First-principles data

formula & symmetry & case & method & remark & highest optical phonon frequency at Γ [1/cm] \\
\hline
GeBiTe$_2$Se & #5 & -0.5% biaxial strain parallel to (001) & PET-OMat-S+D3(BJ) (machine-learned potential) & without LO-TO splitting & 286 \\